Calculated properties

According to PET-OMAD-S (machine-learned potential), ordered Nb₃Al₀.₅Ga₀.₅ [Pm-3] has a formation energy referenced to the Pm-3n phases of Nb₃Ga and Nb₃Al of -1.272 meV/atom.